Within DFT-HSE06, BeZnHg3Te5 (No. 1) is found to have a density of 7.059 g/cm³, a mean distance to the nearest neighbour of 2.607 Å, a lattice constant a of 6.292 Å, a lattice constant b of 7.655 Å, a lattice constant c of 7.711 Å and a mean distance from Zn to its 4 nearest neighbours of 2.671 Å.
TiCu2Ag2Al (Amm2) was studied in DFT-r2SCAN, where its density equals 7.909 g/cm³, its mean distance to the nearest neighbour equals 2.617 Å, its lattice constant a equals 4.464 Å, its lattice constant b equals 4.476 Å, its lattice constant c equals 8.778 Å and its mean distance from Cu to its 14 nearest neighbours equals 2.837 Å.
PbHgSeS (No. 6) was studied in DFT-HSE06, where its density equals 7.557 g/cm³, its mean distance to the nearest neighbour equals 2.655 Å, its mean distance from S to its 3 nearest neighbours equals 2.660 Å and its mean distance from Se to its 3 nearest neighbours equals 2.757 Å.
Within DFT-r2SCAN, Cd2Sn2As3P (No. 42) is found to have a density of 5.400 g/cm³, a mean distance to the nearest neighbour of 2.586 Å, a lattice constant a of 8.443 Å, a lattice constant b of 8.497 Å, a lattice constant c of 12.31 Å and a mean distance from As to its 4 nearest neighbours of 2.639 Å.
YCu4AlGa (I-4m2) was studied in DFT-r2SCAN, where its density equals 7.113 g/cm³, its mean distance to the nearest neighbour equals 2.503 Å, its mean distance from Al to its 10 nearest neighbours equals 2.618 Å and its mean distance from Ga to its 10 nearest neighbours equals 2.618 Å.
Within DFT-r2SCAN, Nb4BC7 (No. 187) is found to have a density of 7.107 g/cm³, a mean distance to the nearest neighbour of 1.842 Å, a lattice constant a of 2.757 Å, a lattice constant c of 16.55 Å, a mean distance from B to its 3 nearest neighbours of 1.592 Å and a mean distance from C to its 3 nearest neighbours of 1.635 Å.
Within DFT-r2SCAN, CrZn4Ir4 (No. 8) is found to have a density of 14.41 g/cm³, a mean distance to the nearest neighbour of 2.611 Å, a lattice constant a of 11.53 Å, a lattice constant b of 3.733 Å, a lattice constant c of 8.026 Å and a β of the conventional cell of 133.8 °.
SrAgAl5Ga (No. 99) was studied in DFT-r2SCAN, where its density equals 4.111 g/cm³, its mean distance to the nearest neighbour equals 2.696 Å, its lattice constant a equals 4.382 Å, its lattice constant c equals 8.417 Å, its mean distance from Al to its 5 nearest neighbours equals 2.683 Å and its mean distance from Ga to its 5 nearest neighbours equals 2.611 Å.
Within DFT-r2SCAN, K4AuCuP2 (No. 12) is found to have a density of 3.709 g/cm³, a mean distance to the nearest neighbour of 2.797 Å, a lattice constant a of 7.459 Å, a lattice constant b of 9.806 Å, a lattice constant c of 5.863 Å and a β of the conventional cell of 91.23 °.
Within r2SCAN+rVV10, Zr2TiSe3Te3 (No. 8) is found to have a density of 5.725 g/cm³, a mean distance to the nearest neighbour of 2.696 Å, a lattice constant a of 14.63 Å, a lattice constant b of 3.811 Å, a lattice constant c of 9.240 Å and a β of the conventional cell of 106.9 °.
Zr2Cu3Ga (Fmmm) was studied in DFT-r2SCAN, where its density equals 7.766 g/cm³ and its mean distance to the nearest neighbour equals 2.606 Å.
Within DFT-PBEsol, Na2LaYTe4 (P2/m) is found to have a density of 5.072 g/cm³, a mean distance to the nearest neighbour of 3.127 Å, a lattice constant a of 7.745 Å, a lattice constant b of 4.472 Å, a lattice constant c of 7.849 Å and a β of the conventional cell of 109.2 °.
As measured, CaRe2O8 (phase not stated) has a density of 4.94 g/cm³. CaRe2O8 (calcium perrhenate) (No. 12) was studied in r2SCAN+D3(BJ), where its density equals 5.176 g/cm³, its mean distance to the nearest neighbour equals 1.777 Å and its mean distance from Re to its 4 nearest neighbours equals 1.726 Å.
Within DFT-r2SCAN, Ca8BiSbTe4Br2 (No. 21) is found to have a density of 4.268 g/cm³, a mean distance to the nearest neighbour of 3.132 Å, a lattice constant a of 9.008 Å, a lattice constant b of 12.65 Å, a lattice constant c of 9.024 Å and a mean distance from Bi to its 6 nearest neighbours of 3.136 Å.
Within DFT-HSE06, BaAgCuS2 (No. 67) is found to have a density of 5.583 g/cm³, a mean distance to the nearest neighbour of 2.484 Å, a lattice constant a of 5.929 Å, a lattice constant b of 13.66 Å, a lattice constant c of 5.479 Å and a mean distance from S to its nearest neighbour of 2.180 Å.
Within DFT-r2SCAN, Y3CuAg2Al3 (No. 189) is found to have a density of 5.638 g/cm³, a mean distance to the nearest neighbour of 2.772 Å, a lattice constant a of 7.241 Å, a lattice constant c of 4.066 Å, a mean distance from Ag to its 9 nearest neighbours of 2.962 Å and a mean distance from Cu to its 9 nearest neighbours of 2.709 Å.
Hg2Zn6SeSTe6 (No. 8) was studied in DFT-HSE06, where its density equals 6.063 g/cm³, its mean distance to the nearest neighbour equals 2.583 Å, its lattice constant a equals 28.26 Å, its lattice constant b equals 4.333 Å, its lattice constant c equals 7.500 Å and its β of the conventional cell equals 95.06 °.
Within r2SCAN+D3(BJ), NbWSe4 (No. 51) is found to have a density of 7.725 g/cm³, a mean distance to the nearest neighbour of 2.542 Å, a lattice constant a of 12.90 Å, a lattice constant b of 3.375 Å, a lattice constant c of 5.851 Å and a mean distance from W to its 6 nearest neighbours of 2.543 Å.
Within DFT-PBEsol, Zn4In2AsPN8 (No. 6) is found to have a density of 6.190 g/cm³, a mean distance to the nearest neighbour of 1.857 Å, a lattice constant a of 5.280 Å, a lattice constant b of 6.470 Å, a lattice constant c of 5.569 Å and a β of the conventional cell of 90.16 °.
Within DFT-PBEsol, Ba3SrCa2Tc2O12 (No. 81) is found to have a density of 5.719 g/cm³, a mean distance to the nearest neighbour of 2.100 Å, a lattice constant a of 5.809 Å, a lattice constant c of 8.325 Å, a mean distance from Ba to its 12 nearest neighbours of 2.936 Å and a mean distance from Sr to its 12 nearest neighbours of 2.907 Å.
Within DFT-r2SCAN, Fe4CoGa (No. 8) is found to have a density of 8.178 g/cm³, a mean distance to the nearest neighbour of 2.445 Å, a lattice constant a of 8.637 Å, a lattice constant b of 4.049 Å, a lattice constant c of 5.017 Å and a β of the conventional cell of 125.4 °.
Within DFT-HSE06, Mg5STeSe3 (No. 8) is found to have a density of 3.213 g/cm³, a mean distance to the nearest neighbour of 2.549 Å, a lattice constant a of 22.10 Å, a lattice constant b of 4.233 Å, a lattice constant c of 5.945 Å and a β of the conventional cell of 105.6 °.
Within DFT-r2SCAN, Ti2Rh8Zn3InGa2 (No. 139) is found to have a density of 10.12 g/cm³, a mean distance to the nearest neighbour of 2.613 Å, a lattice constant a of 6.051 Å, a lattice constant c of 12.28 Å, a mean distance from Zn to its 8 nearest neighbours of 2.621 Å and a mean distance from In to its 8 nearest neighbours of 2.670 Å.
Within DFT-r2SCAN, ZnAuAg3 (No. 8) is found to have a density of 11.66 g/cm³, a mean distance to the nearest neighbour of 2.814 Å, a lattice constant a of 8.957 Å, a lattice constant b of 4.065 Å, a lattice constant c of 6.335 Å and a β of the conventional cell of 133.6 °.
Zr3TiFe2As3 (No. 38) was studied in DFT-r2SCAN, where its density equals 7.338 g/cm³, its mean distance to the nearest neighbour equals 2.600 Å, its lattice constant a equals 3.640 Å, its lattice constant b equals 11.97 Å, its lattice constant c equals 6.835 Å and its mean distance from Ti to its 11 nearest neighbours equals 2.856 Å.
Ba8LaYO10 (No. 75) was studied in DFT-r2SCAN, where its density equals 6.191 g/cm³, its mean distance to the nearest neighbour equals 2.507 Å, its lattice constant a equals 8.550 Å, its lattice constant c equals 5.454 Å, its mean distance from La to its 5 nearest neighbours equals 2.490 Å and its mean distance from Y to its 5 nearest neighbours equals 2.296 Å.
Within DFT-r2SCAN, Sn3SiGe (No. 44) is found to have a density of 5.221 g/cm³, a mean distance to the nearest neighbour of 2.589 Å, a lattice constant a of 4.339 Å, a lattice constant b of 21.90 Å, a lattice constant c of 6.115 Å and a mean distance from Si to its 4 nearest neighbours of 2.512 Å.
Hf3TiSe8 (P-3m1) was studied in r2SCAN+D3(BJ), where its density equals 6.923 g/cm³, its mean distance to the nearest neighbour equals 2.613 Å, its lattice constant a equals 7.398 Å, its lattice constant c equals 6.149 Å, its mean distance from Hf to its 6 nearest neighbours equals 2.653 Å and its mean distance from Ti to its 6 nearest neighbours equals 2.584 Å.
Within DFT-r2SCAN, LuLi4Ag (No. 191) is found to have a density of 4.462 g/cm³, a mean distance to the nearest neighbour of 2.592 Å, a lattice constant a of 4.843 Å, a lattice constant c of 5.689 Å, a mean distance from Ag to its 12 nearest neighbours of 3.021 Å and a mean distance from Li to its 12 nearest neighbours of 3.055 Å.
SnGe6SeS4Te2 (No. 44) was studied in DFT-r2SCAN, where its density equals 4.970 g/cm³, its mean distance to the nearest neighbour equals 2.600 Å, its lattice constant a equals 3.876 Å, its lattice constant b equals 5.728 Å, its lattice constant c equals 30.61 Å and its mean distance from Se to its 6 nearest neighbours equals 2.892 Å.
Within rVV10, ZrSnPtSe3Te3 (No. 8) is found to have a density of 6.861 g/cm³, a mean distance to the nearest neighbour of 2.743 Å, a lattice constant a of 36.93 Å, a lattice constant b of 3.975 Å, a lattice constant c of 6.874 Å and a β of the conventional cell of 100.6 °.
Pd4Fe7PtCo4Ni4 (No. 107) was studied in DFT-PBEsol, where its density equals 10.29 g/cm³, its mean distance to the nearest neighbour equals 2.456 Å, its lattice constant a equals 3.951 Å, its lattice constant c equals 30.65 Å, its mean distance from Fe to its 8 nearest neighbours equals 2.439 Å and its mean distance from Pt to its 8 nearest neighbours equals 2.622 Å.